compound; case; method; mean coordination bond length ⟨W–O_lig⟩ [angstrom]; average W=O bond length [angstrom]; average W–OH bond length [angstrom]; nHB donated to outer-shell waters; number of H-bonds accepted from outer-shell waters
[WO(O2)2(OH)2]²⁻(aq); "pentagonal bipyramidal, singlet, ligand bound by 4 O; ligand, in any protonation state: peroxide"; B3LYP-D4/C-PCM with 12 explicit outer waters; 1.986; 1.736; 2.079; 1; 8